Calculated properties

Mo2N3 (Cmc21), double counting: following, bands: r2scan, kelvin: 600
functional: r2SCAN+DMFT at 600 K
magnetic-ion contribution to the states at the poorer edge of the DMFT gap (0 if there is no gap or a wide band sets it): 0.00 %

trigonal Ca2Mg7Tc(CN2)10 (P-3m1), double counting: fixed, bands: pbesol, kelvin: 600
functional: PBEsol+DMFT at 600 K with a fixed double counting
magnetic-ion contribution to the states at the poorer edge of the DMFT gap (0 if there is no gap or a wide band sets it): 0.00 %

tetragonal V3Cr5Ag2 (P4/nmm)
functional: r2SCAN meta-GGA
formation enthalpy: 0.04 eV atom⁻¹

rhombohedral Ga7Al4As11 (R3m)
functional: HSE06 hybrid DFT
calculated electronic band gap: 1.60 eV

orthorhombic NbMoO4 (Cmmm)
functional: r2SCAN+U
density ρ: 5.85 g cm⁻³
energy relative to competing phases: 15 meV atom⁻¹

trigonal platinum carbide (P3)
functional: r2SCAN+rVV10
remark: the magnetic order is undecided
highest magnetic moment on any atom: 0.33 μB
magnetic polarization J: 0.04 T
magnitude of the spin polarization at the Fermi level: 3 %
magnetic energy difference ΔE = E_other − EFM (lowest-energy other order): 0.0 meV per magnetic atom

Co2RhGa4 (I4/mmm)
functional: r2SCAN meta-GGA
volume per atom: 13.8 Å³/atom

Hf3Pd4Bi4 (P-43m)
functional: r2SCAN meta-GGA
modulus of elasticity in shear: 37 GPa
elastic modulus (E): 99 GPa

orthorhombic CoNi2Ge2 (Pmma)
functional: r2SCAN meta-GGA
density ρ: 8.57 g cm⁻³
atomization energy per atom: 4.55 eV atom⁻¹
total DOS at the Fermi energy: 0.41 per eV per atom

monoclinic Mg3MnFe4Mo4O16 (P2)
functional: r2SCAN+U
remark: the magnetic order is undecided
highest magnetic moment on any atom: 4.11 μB
magnetic polarization J: 0.00 T
magnetic energy difference ΔE = E_other − EFM (lowest-energy other order): -256 meV per magnetic atom

triclinic bismuth nickelate, start: r²SCAN
functional: DFT (r2SCAN)
energy gap Eg of the r²SCAN calculation used as input to G₀W₀: 0.61 eV

monoclinic Ba3Sn3Bi4 (P21/m)
functional: PET-MAD, harmonic, on a structure that the potential relaxed and DFT didn't
lowest zone-center optical phonon frequency (MLIP, imaginary shown as negative): 19 1/cm
ω_max(Γ) (MLIP, no LO-TO splitting): 153 1/cm
minimum phonon frequency over cell-doubling q-points with a machine-learned interatomic potential (negative values denote imaginary frequencies): 11 1/cm
MLIP minimum phonon frequency ω_min (negative if imaginary, otherwise 0): 0 1/cm
upper limit of the phonon spectrum predicted by an ML potential: 153 1/cm
average vibrational frequency calculated with a machine-learned force field: 73 1/cm

monoclinic RuWO4N (C2)
functional: r2SCAN+rVV10
density ρ: 7.86 g cm⁻³
energy relative to competing phases: 7 meV atom⁻¹
atomization energy per atom: 6.07 eV atom⁻¹

monoclinic K2TlBi2F10 (P21/c)
functional: HSE06 hybrid DFT
calculated electronic band gap: 2.63 eV

monoclinic C15H7N5Se (P21)
functional: r2SCAN+D4
volume per atom: 10.6 Å³/atom

rhombohedral RbScS2 (R-3m)
functional: HSE06 hybrid DFT
calculated electronic band gap: 2.77 eV